Computed values

Formula; Space group; Functional; Colour CIELAB (L*); Colour CIELAB (a*); Colour CIELAB (b*); Colour CIELAB (C*)
L10 MnIr; P4/mmm, tetragonal; r²SCAN; 84; -1; -4; 5
Sc3ZnN; Cmmm, orthorhombic; r²SCAN; 74; -3; 1; 3